* Sn4In3TlTi4 (space group #8): PET-OMat-S (machine-learned potential) (remark: doubtful: the cell and its end members may not have kept one structure) TiInSn–TiTlSn mixing energy (Cmcm endmembers as reference) 31.08 meV atom⁻¹